Cu4GaIn3O8 in P2/m by DFT-PBEsol => a 5.594 Å, cell parameter along the b axis 3.222 Å, c lattice constant 11.52 Å, volumetric mass density 6.367 g/cm³, average nearest-neighbor distance ⟨dNN⟩ 1.903 Å, lattice angle β of the conventional cell 90.30 deg